Simulation summary

When Ba1 N1 O1 Y1 (110) (#29) (10.9 Å film) is calculated with r2SCAN+rVV10, the conduction band minimum below the vacuum level is 0.97 eV.
When an ultrathin sheet of ordered Sn0.625Ge0.375O (#25) (1 layer) is calculated with rev-vdW-DF2, the conduction band minimum below the vacuum level is 3.42 eV.
When beta-NaGaO2 (010) (7.2 Å film) is calculated with BEEF-vdW, the conduction band minimum below the vacuum level is 3.57 eV.
We ran DFT-PBEsol on Bi1 Li1 Sr1 (100) (#129) (7.2 Å film) and found that its conduction band minimum below the vacuum level is 2.62 eV.
We ran DFT-PBEsol on Pb1 S1 Se1 Sn1 (010) (#8) (12.6 Å film) and found that its conduction band minimum below the vacuum level is 3.54 eV.
When the (11-20) surface of Ac2S2Te (P-3m1) (4.8 Å film) is calculated with DFT-HSE06, the conduction band minimum below the vacuum level is 2.32 eV.
When an ultrathin sheet of Co1 Mo1 O6 Te1 (#18) (1 layer) is calculated with HISS (remark: not the ground state), the conduction band minimum below the vacuum level is 4.51 eV.
We ran vdW-DF2 on C4 Hf1 Si1 Zr2 (11-20) (#156) (5.2 Å film) and found that its conduction band minimum below the vacuum level is 3.45 eV.
We ran DFT-PBEsol on Pb3 S2 Se3 Sn2 (11-20) (#160) (4.2 Å film) and found that its conduction band minimum below the vacuum level is 3.34 eV.
We ran DFT-HSE06 on B1 Ca2 Cl1 N2 (001) (#62) (9.0 Å film) and found that its conduction band minimum below the vacuum level is 2.66 eV.
When the (100) surface of Hg2Zn3S5 (Imm2) (5.9 Å film) is calculated with HISS+SOC, the conduction band minimum below the vacuum level is 3.75 eV.
We ran DFT-r2SCAN on the (11-20) surface of Ga3B2NP4 (R3m) (6.9 Å film) and found that its conduction band minimum below the vacuum level is 4.33 eV.
We ran r2SCAN+D3(BJ) on an ultrathin sheet of As1 Sn1 (#160) (2 layers) and found that its conduction band minimum below the vacuum level is 4.34 eV.
We ran HSEsol on In1 Po1 Rb1 (001) (#63) (5.5 Å film) (remark: doubtful: this k-mesh is coarse for a metal) and found that its conduction band minimum below the vacuum level is 2.31 eV.
When As2 K2 Pb1 Sn1 (11-20) (#156) (10.5 Å film) is calculated with HISS+SOC, the conduction band minimum below the vacuum level is 2.90 eV.
When ordered In0.8Ga0.2As (100) (#82) (14.2 Å film) is calculated with DFT (LDA), the conduction band minimum below the vacuum level is 3.98 eV.
When the (010) surface of Sr2ZrSnO6 (P21/c) (8.7 Å film) is calculated with DFT-PBEsol, the conduction band minimum below the vacuum level is 3.40 eV.
We ran DFT-HSE06 on the (100) surface of MgHg2Se3 (Imm2) (8.6 Å film) and found that its conduction band minimum below the vacuum level is 4.28 eV.
When ordered GaP0.2As0.4Sb0.4 (010) (#8) (4.1 Å film) is calculated with DFT-HSE06, the conduction band minimum below the vacuum level is 3.53 eV.
We ran r2SCAN+SOC on Ba4 Bi2 S1 (110) (#12) (8.9 Å film) and found that its conduction band minimum below the vacuum level is 1.97 eV.
We ran rVV10 on an ultrathin sheet of O1 Po1 Th1 (#129) (1 layer) and found that its conduction band minimum below the vacuum level is 4.48 eV.
We ran HISS on ordered InP0.5As0.5 (110) (#29) (10.3 Å film) and found that its conduction band minimum below the vacuum level is 4.35 eV.
We ran DFT-HSE06 on a neutral sulfur antisite on the selenium site in a sheet of S4 Se2 Sn3 (36-atom cell) (remark: doubtful) and found that its conduction band minimum below the vacuum level is 4.91 eV.
We ran r2SCAN+rVV10 on Al1 Cu1 Se2 (11-20) (#160) (5.9 Å film) and found that its conduction band minimum below the vacuum level is 4.95 eV.
When an ultrathin sheet of Mg1 O4 W1 (#15) (1 layer) is calculated with HSE06+D3, the conduction band minimum below the vacuum level is 3.77 eV.
When Ga1 O3 Si1 (10-11) (#162) (10.1 Å film) is calculated with DFT-PBEsol, the conduction band minimum below the vacuum level is 3.78 eV.
We ran DFT-r2SCAN on Cl6 La1 Rb3 (010) (#12) (16.0 Å film) and found that its conduction band minimum below the vacuum level is 2.16 eV.
When Ag2 Na1 Se2 Tl1 (11-20) (#164) (6.7 Å film) is calculated with WC, the conduction band minimum below the vacuum level is 4.08 eV.
When Br6 Cr1 Cs2 K1 (110) (#225) (11.8 Å film) is calculated with DFT-r2SCAN, the conduction band minimum below the vacuum level is 4.39 eV.
When an ultrathin sheet of Bi2 Te3 is calculated with HLE16, the conduction band minimum below the vacuum level is 5.06 eV.
When the (11-20) surface of RbZnP (P-6m2) (8.1 Å film) is calculated with DFT (LDA), the conduction band minimum below the vacuum level is 2.34 eV.
We ran DFT-HSE06 on Gd1 O2 (010) (#12) (3.9 Å film) and found that its conduction band minimum below the vacuum level is 1.19 eV.